First-principles data

As5Ga6InSb2 (space group Imm2) by HSEsol => calculated smallest direct gap 0.428 eV
Cl2Li5N (space group R-3m) by HSE => calculated smallest direct gap 3.243 eV